{"formula": "GaF3 + BCl3 → GaClF2 + BCl2F (gas-phase ligand exchange)", "xc": "collision theory for hard spheres 5 Å across", "remark": "not checked against measurements; no saddle was found, and the real rate may be far lower", "log10 of an upper bound on the rate constant in cm³ molecule⁻¹ s⁻¹ (100 °C, high-pressure limit)": -9.5, "log10 of an upper bound on the rate constant in cm³ molecule⁻¹ s⁻¹ (200 °C, high-pressure limit)": -9.5, "log10 of an upper bound on the rate constant in cm³ molecule⁻¹ s⁻¹ (300 °C, high-pressure limit)": -9.5, "log10 of an upper bound on the rate constant in cm³ molecule⁻¹ s⁻¹ (400 °C, high-pressure limit)": -9.4}